Computed values

Compound; Symmetry; Case; Theory; VBM depth below vacuum (semi-local functional) [eV]; Electron affinity χ from a semilocal functional [eV]
AlGeH3CO3; R-3; (0001) surface; r²SCAN+rVV10; 6.10; 1.19
InNHBr; Pmn21; (010) surface, against: water; r²SCAN+rVV10; 6.77; 4.78